{"formula": "Mg8Sc3", "sg": "R-3m", "xc": "r2SCAN meta-GGA", "nearest neighbours (Mg–Mg) [Å]": 3.00, "nearest neighbours (Sc–Mg) [Å]": 3.04}
{"formula": "Al3TiSc4", "sg": "P4/mmm", "xc": "r2SCAN meta-GGA", "volume [Å³ per atom]": 20}